Calculated properties

## ZnSnSSe in P63mc
revM11 results
theoretical Eg: 5.2 eV

## Rh3Zn2 in #166
MACE-MPA-0 (machine-learned potential) results
elastic stiffness coefficient c44: 37.94 GPa
Hill-averaged Poisson ratio: 0.317
aggregate compressional wave velocity VP: 4.508 km s⁻¹
transverse acoustic velocity vT in polycrystalline form: 2.333 km s⁻¹
Debye temperature ΘD from the average sound velocity: 321.9 K

## La4SbS7 in #115
HSE06 hybrid DFT results
average volume per atom: 23 Å³ per atom

## AlIn in #59
DFT (PBEsol) results
configurational energy (Pmma ordering taken as zero): -12.08 meV/atom